Simulation summary

Calculations on Al2Mo3W2 (R-3m, rhombohedral) with r²SCAN yield a computed band gap Eg of 0.00 eV. With PET-OMat-S (machine-learned potential), we obtain for the (100) CaMnRuSi2 surface (I-4m2, tetragonal) (d_slab = 6.0 Å) a surface energy per unit area of 1.69 J m⁻².